Simulation summary

With TASK, we obtain for hexagonal RuIr3 (P-6m2, No. 187) an average DOS within approximately ±0.4 eV of the Fermi level of 0.966 states/eV per atom. With DFT (LDA), we obtain for a neutral F vacancy in trigonal Cs2TcF6 (P-3m1, No. 164) (simulation box of 27 atoms) an average DOS within approximately ±0.4 eV of the Fermi level of 0.973 states/eV per atom. Calculations on Ta substituting for Ti (site 1 of 3) in Ti4Ni2P3 (Amm2) (1 in 16) with mBEEF yield an average DOS within approximately ±0.4 eV of the Fermi level of 0.529 states/eV per atom. With BLYP, we obtain for a neutral Mg vacancy in trigonal CaMgIn (P31m, No. 157) (simulation box of 27 atoms) an average DOS within approximately ±0.4 eV of the Fermi level of 0.668 states/eV per atom. With DFT-r2SCAN, we obtain for Ag incorporated on the Cu sublattice in tetragonal SrPt2CuGa (I-4m2, No. 119) (1 of 5 replaced) an average DOS within approximately ±0.4 eV of the Fermi level of 0.397 states/eV per atom. Calculations on Hf4GaN2 (P21/m) with DFT-PBEsol (remark: doubtful: it relaxed to a cell whose proportions differ from the given one's by over 8%) yield an average DOS within approximately ±0.4 eV of the Fermi level of 0.344 states/eV per atom. Calculations on Zn incorporated on the Mg sublattice (14-fold site) in tetragonal Ca2Mg3Y (P4/mmm, No. 123) (1 of 12 replaced) with DFT-PBEsol yield an average DOS within approximately ±0.4 eV of the Fermi level of 0.903 states/eV per atom. Calculations on Zn incorporated on the Hg sublattice in spinel mercury chromite (1 of 4 replaced) with DFT-PBEsol yield an average DOS within approximately ±0.4 eV of the Fermi level of 0.259 states/eV per atom, a spin polarization ratio near the Fermi energy of 95.53 %, a total spin moment ms of the cell of 23.97 μB and a largest local magnetic moment (spin contribution) of 2.841 μB. Calculations on a neutral Ti vacancy (next to 4 Ge, 6 Si and 4 Ta) in Ti2Ta2Ge3Si5 (C2) (24-atom cell) with DFT-PBEsol yield an average DOS within approximately ±0.4 eV of the Fermi level of 0.315 states/eV per atom. With DFT-r2SCAN, we obtain for S incorporated on the B sublattice in orthorhombic ruthenium diboride (1 of 16 replaced) an average DOS within approximately ±0.4 eV of the Fermi level of 0.249 states/eV per atom. Calculations on monoclinic YNiAu (P2_1/c, No. 14) with DFT (LDA) yield an average DOS within approximately ±0.4 eV of the Fermi level of 0.662 states/eV per atom. With DFT-PBEsol, we obtain for rock-salt zirconium nitride (Fm-3m, No. 225) an average DOS within approximately ±0.4 eV of the Fermi level of 0.324 states/eV per atom. With rVV10, we obtain for monoclinic Ta4BiS7 (Cm, No. 8) (middle impurity pair) an average DOS within approximately ±0.4 eV of the Fermi level of 0.518 states/eV per atom. With DFT-HSE06, we obtain for a neutral Ta antisite on the Mo site in hexagonal TiTaMo2Co12 (P-6m2, No. 187) (simulation box of 48 atoms) an average DOS within approximately ±0.4 eV of the Fermi level of 0.433 states/eV per atom. Calculations on a neutral N vacancy (site 1 of 2) in trigonal Hf8Al2C3N3 (P-3m1, No. 164) (simulation box of 48 atoms) with DFT-PBEsol yield an average DOS within approximately ±0.4 eV of the Fermi level of 0.297 states/eV per atom. Calculations on alpha-tantalum hemicarbide (P-3m1, No. 164) with DFT-PBEsol yield an average DOS within approximately ±0.4 eV of the Fermi level of 0.288 states/eV per atom. With rMS-RPBEl, we obtain for monoclinic Nb6CP2 (C2/m, No. 12) an average DOS within approximately ±0.4 eV of the Fermi level of 0.446 states/eV per atom. With DFT (LDA), we obtain for monoclinic Ge3SiC (Cm, No. 8) an average DOS within approximately ±0.4 eV of the Fermi level of 0.055 states/eV per atom. Calculations on Sc incorporated on the Ti sublattice in perovskite Ti3AlC (1 of 24 replaced) with AM05 yield an average DOS within approximately ±0.4 eV of the Fermi level of 0.663 states/eV per atom. Calculations on tetragonal Hf2ZrInC (P4/mmm, No. 123) with DFT-PBEsol yield an average DOS within approximately ±0.4 eV of the Fermi level of 0.527 states/eV per atom. With DFT-HSE06, we obtain for monoclinic Au7Cd2Ga2 (C2/m, No. 12) an average DOS within approximately ±0.4 eV of the Fermi level of 0.245 states/eV per atom. Calculations on monoclinic Ba4Sn2Bi5 (P2/m, No. 10) with WC yield an average DOS within approximately ±0.4 eV of the Fermi level of 0.503 states/eV per atom. Calculations on tetragonal Zr2InGa2 (P4/mbm, No. 127) with vdW-DF3-opt1 yield an average DOS within approximately ±0.4 eV of the Fermi level of 0.488 states/eV per atom. Calculations on orthorhombic NbMoCo5Al (Amm2, No. 38) with DFT (LDA) yield an average DOS within approximately ±0.4 eV of the Fermi level of 0.889 states/eV per atom. With optB88-vdW, we obtain for Bi incorporated on the Ge sublattice (site 10 of 12) in monoclinic ordered Sn0.25Ge0.75 (Cm, No. 8) (1 of 36 replaced) an average DOS within approximately ±0.4 eV of the Fermi level of 0.132 states/eV per atom. With DFT-PBEsol, we obtain for Pt incorporated on the Sc sublattice in rock-salt scandium monoselenide (Fm-3m, No. 225) (1 of 16 replaced) an average DOS within approximately ±0.4 eV of the Fermi level of 0.562 states/eV per atom. With DFT (LDA), we obtain for In incorporated on the Cd sublattice in rhombohedral CdSnAsSb (R3m, No. 160) (1 of 7 replaced) an average DOS within approximately ±0.4 eV of the Fermi level of 0.152 states/eV per atom. With DFT-r2SCAN, we obtain for a neutral Au-on-Zr antisite in ZrRuAu2 (P4/mmm) (32-atom cell) (remark: doubtful) an average DOS within approximately ±0.4 eV of the Fermi level of 0.403 states/eV per atom. With optPBE-vdW, we obtain for Pd incorporated on the Ag sublattice (site 1 of 4) in orthorhombic Ba3Ag8 (Immm, No. 71) (1 of 24 replaced) an average DOS within approximately ±0.4 eV of the Fermi level of 0.394 states/eV per atom. With DFT-r2SCAN, we obtain for a neutral As vacancy in orthorhombic Ti3AsN (Cmcm, No. 63) (simulation box of 30 atoms) an average DOS within approximately ±0.4 eV of the Fermi level of 0.558 states/eV per atom. Calculations on hexagonal Zr5Sn3Si (P6_3/mcm, No. 193) with vdW-DF3-opt1 yield an average DOS within approximately ±0.4 eV of the Fermi level of 0.610 states/eV per atom. Calculations on NaCl-type zirconium monoarsenide with DFT-PBEsol yield an average DOS within approximately ±0.4 eV of the Fermi level of 0.512 states/eV per atom and a largest normal-mode wavenumber at the simulation cell's Brillouin-zone center of 242.2 cm-1.